Calculated properties

r²SCAN run on a-InGaZnO4 obtained at a quenching rate of 3 K ps⁻¹, O atom (bonded to 2 Ga and 1 Zn; 3.22 Å from the defect) at interstitial H (charge -1; as a hydroxyl; nearest metals Ga at 2.4 Å, Zn at 2.6 Å, Ga at 2.6 Å, In at 2.7 Å and In at 2.9 Å) (remark: such values missed their lab check; a learned potential made the glass; metals trap two of the electrons, and in HSE06 such forms are almost never as stable as charge +1; includes a lasting rearrangement of the glass) finished: electric quadrupole coupling constant C_Q of the O-17 nucleus = 5.19 MHz, electric-field-gradient (EFG) asymmetry η = 0.48